Simulation summary

interstitial Ru in amorphous SiBCN containing 8% H, most stable site in each amorphous cell, cell-averaged by r2SCAN+rVV10 on r2SCAN geometries (remark: not checked against measurements; the glass is a bond-switching model; the guest binds to a flaw of the glass in some cells; charge or spin leaves the guest in some cells) => charge-state transition level (2+/+) referenced to the VBM 0.34 eV, charge-state transition level (+/0) referenced to the VBM 0.67 eV
rutile cell of 8 TiO2 formula units in which 1 In and 1 Ta occupy Ti sites, lowest-energy arrangement identified, unstressed, P1, a ≤ b in the ideal rutile setting, single-domain constant-strain response at 0 K by r2SCAN+rVV10 with PBEsol's Born charges and ε∞ (remark: this method missed its lab check; functionals give different space groups; the cell is polar, so this may be a frozen ferroelectric's response; undoped rutile TiO2 comes out much too soft) => εr along b between E = −1 and +1 MV/cm 194, polarisation response to a 1 MV/cm field along b, in the less polarisable sense 17.02 μC/cm², energy-storage density W at E = 1 MV/cm (E ∥ b, stiffer polarity) 7.31 J/cm³, field-induced polarization at 1 MV/cm along b in the softer sense 17.17 μC/cm², stored energy density ∫E dP from 0 to 1 MV/cm along b, on the softer side of the P–E curve 5.81 J/cm³
a-InGaZnO (In:Ga:Zn = 1:3:2), O atom (bonded to 2 Ga and 2 Zn; to 2 Ga and 1 Zn without the defect; 3.46 Å from the defect) at interstitial H (charge -1; as H on metal; nearest metals Ga at 1.6 Å, Ga at 2.4 Å, Zn at 2.4 Å, Ga at 2.8 Å and Zn at 2.9 Å) by r²SCAN (remark: such values missed their lab check; a learned potential made the glass; usually not the lowest form at this charge; includes a lasting rearrangement of the glass) => oxygen-17 quadrupolar coupling C_Q -3.44 MHz, quadrupole asymmetry parameter η 0.54
bilayer of WSSe (S-W-Se from the bottom) on MoSSe (S-Mo-Se from the bottom) in AbA AcA stacking, sites labeled bottom to top, uppercase for anions and lowercase for cations, strained to the same lattice parameter by HSE06-D3(BJ) on r2SCAN+rVV10 geometries (remark: not checked against measurements; sensitive to the layer spacing, which this method didn't relax) => ΔE_tot w.r.t. AbA BaB stacking 124.78 meV per unit cell
CH3CH2CH2C adsorbed on Mo(110) by r2SCAN+rVV10//rev-vdW-DF2 (remark: the same calculation in rev-vdW-DF2 missed its lab check) => formation energy w.r.t. CH4(g) + H2(g) 1.96 eV
polar orthorhombic (Pca21) ZrO2 with Ti on 6.25% of the cation sites, stress-free, one quasi-random Zr30Ti2O64 cell, single domain, axis 1 the long one and 3 along the polarization as counted from fluorite by r²SCAN (remark: not checked against measurements) => piezoelectric strain coefficient d33 -2.6 pm/V, piezoelectric strain coefficient d31 -9.8 pm/V, piezoelectric strain coefficient d32 -3.7 pm/V, piezoelectric strain coefficient d15 -8.0 pm/V, piezoelectric strain coefficient d24 7.8 pm/V, d33,f piezo coefficient of a clamped thin film (c-axis direction) -5.51 pm/V
free pair of neutral calcium and xenon atoms, lowest-energy state found, with respect to the isolated atoms by scalar-relativistic PBE0 (remark: not checked against measurements) => V(r = 0.6 Å) 1054.0 eV, V(r = 0.7 Å) 635.7 eV, V(r = 0.8 Å) 411.3 eV, V(r = 0.9 Å) 280.0 eV, V(r = 1 Å) 195.6 eV, V(r = 1.1 Å) 136.9 eV
N,N'-diisopropyl-N'',N''-dimethylguanidine adsorbed on bare Cu(111), intact molecule, surface coverage 0.67 nm^-2 by r2SCAN+rVV10 => sum of the net atomic Bader charges over the adsorbate 0.08 e, work function change upon adsorption -1.40 eV
a-InGaZnO4 (cooling rate 270 K/ps), O atom (bonded to 2 In and 2 Zn at 1.93 to 2.13 Å), quenched sample no. 7, free of defects by HSE06 on r2SCAN geometries (remark: such values missed their lab check; a learned potential made the glass) => oxygen-17 quadrupolar coupling C_Q 3.41 MHz
gaseous Hf(CF3)Cl3, name: trichloro(trifluoromethyl)hafnium by ωB97X-D3(BJ) => Hf-C internuclear distance 2.278 Å, central atom–ligand distance d(Hf–Cl) 2.309 Å, smallest angle subtended at hafnium by its carbon and chlorine neighbours 105 degrees, maximum C-Hf-Cl angle 106 degrees, ∠Cl–Hf–Cl 113 degrees
protonolysis reaction AlH(CH3)2(g) + HI(g) → AlH(CH3)I(g) + CH4(g) by transition-state theory with Eckart tunneling on ωB97M-V//ωB97X-D3(BJ) (remark: this method missed its lab check on rates) => log10 of the reaction efficiency k/k_coll at 100 °C in the high-pressure limit -5.6, log10 of the reaction efficiency k/k_coll at 200 °C in the high-pressure limit -5.2, log10 of the reaction efficiency k/k_coll at 300 °C in the high-pressure limit -4.9, log10 of the reaction efficiency k/k_coll at 400 °C in the high-pressure limit -4.7
gaseous Ge(NMe2)3(OH) by PBE0-D3(BJ) => d_min(Ge-N), central atom to ligand 1.812 Å, d_max(Ge-N), center to ligand 1.829 Å, d(Ge-O), centre to ligand 1.780 Å, partial charge on the central Ge from IAO population analysis 1.40 e, atoms-in-molecules (AIM) charge of the central Ge atom 2.27 e